Calculated properties

r2SCAN+U run on Ti10O13 (space group C2/m) finished: formation energy = -2.93 eV/atom
r²SCAN run on delta2-MoN finished: density = 9.09 g/cm³, cohesive energy = 5.43 eV/atom, states at Fermi level = 0.854 per eV per atom; vs experiment: MoN (hexagonal): density = 9.2 g/cm³ (298 K)
r²SCAN run on Al14KTe2Th6Y2 (space group R-3m) finished: formation energy = -0.65 eV/atom
r²SCAN run on AlScSe3 (space group C2/m) finished: density = 4.20 g/cm³, energy above competing phases = 58 meV/atom, cohesive energy = 4.49 eV/atom
GGA-PBEsol run on GeTa2O6 (space group C2/c) finished: net magnetic moment = 0.00 μB/atom
r²SCAN run on tetragonal BCr, (112) slab, slab: large finished: adsorption energy of H by r2SCAN = -0.58 eV, adsorption energy of N by r2SCAN = -1.11 eV, adsorption energy of H less that of N by r2SCAN = 0.54 eV
r²SCAN run on AsBa2Pd (space group P2_1/m), (001) slab finished: work function = 2.24 eV
HSE run on Hf2N4Th (space group Pnma) finished: theoretical band gap = 1.03 eV
r²SCAN run on Nb11WB12 (space group Imm2), interstitial O finished: binding energy of one added O atom = 0.38 eV, volume that one added O atom takes up = 10.0 Å³, change of the cell's net moment with one O atom added = 0.00 μB
r²SCAN run on As2Os3S4 (space group P2_1) finished: volume = 16.2 Å³/atom
HSE06, as a correction to r2SCAN+rVV10 run on CdClHOSe3Zn3 (space group P2_1/m), (001) slab finished: ionisation energy by HSE06 at the most stable face = 7.22 eV, electron affinity by HSE06 = 4.68 eV
r²SCAN run on C3Sc2Zr2 (space group C2/m) (remark: the magnetic order is undecided) finished: largest atomic moment = 0.03 μB, magnetisation = 0.04 T, size of the spin polarisation at Fermi level = 46 %
r²SCAN run on CuNaS (space group P6_3/mmc) finished: bulk modulus = 52 GPa
a fit to the RPA's screening (on r2SCAN's bands) run on Po2S11Se11W12 (space group P3) finished: inverse range of the screening = 1.33 Å⁻¹
r2SCAN+rVV10 run on O7Pb2Ta2 (space group Cmc2_1) finished: shear modulus = 62 GPa, Young's modulus = 156 GPa
r2SCAN, with faces that a learned potential relaxed and DFT didn't run on TiVCoHg (space group P4/nmm) finished: formation energy of a 5 nm particle, from slabs that a learned potential relaxed and DFT didn't = 0.105 eV per atom
r²SCAN run on O8Pb2Ti3 (space group Pbam) finished: bulk modulus = 25 GPa
HSE06+D3 run on Cs3Mg2Sb3Zn (space group Pmmn) finished: theoretical least direct gap = 0.91 eV, theoretical band gap with spin-orbit coupling = 0.57 eV, density = 4.98 g/cm³, energy above competing phases = 2 meV/atom
r²SCAN run on SiTc2W (space group P4/mmm) finished: net magnetic moment = 0.00 μB/atom
r²SCAN run on Nb6Ni16Ge3As4 (space group I4/mmm), interstitial C finished: binding energy of one added C atom = 2.54 eV, volume that one added C atom takes up = 0.8 Å³, change of the cell's net moment with one C atom added = 0.00 μB
r²SCAN run on STa9 (space group P4/nmm) finished: shear modulus = 57 GPa, Young's modulus = 145 GPa
r²SCAN run on BMoNb3S4 (space group I4/mcm), (310) slab finished: surface energy = 0.01 J/m2
r2SCAN+D4 run on GeSeS (space group C2/c) finished: formation energy = -0.35 eV/atom
r2SCAN+rVV10 run on Cs8FH7S4Se3 (space group Pm) finished: density = 3.89 g/cm³, energy above competing phases = 32 meV/atom, cohesive energy = 2.99 eV/atom